Calculated properties

Al2B4N5As (R3), neutral B_{i}, 48-atom cell, from the pure elements by PET-OMat-S (machine-learned potential) → formation energy 1.95 eV
MnSe (I-4m2) by HSE06 → calculated max. energy gap near EF 3.073 eV, calculated energy of the lowest unoccupied state relative to the highest occupied state 3.073 eV, largest on-site spin moment 4.398 Bohr magnetons; vs observed: MnSe (NaCl type, Fm-3m): band gap 2.5 eV